gaseous CoCp(CO)(NH3)⁺ (doublet, cation of: ammine(carbonyl)(cyclopentadienyl)cobalt) was studied in B2GP-PLYP-D3(BJ)//ωB97X-D3(BJ) (remark: spin-contaminated), where its ΔEel(doublet → quartet) equals 0.69 eV.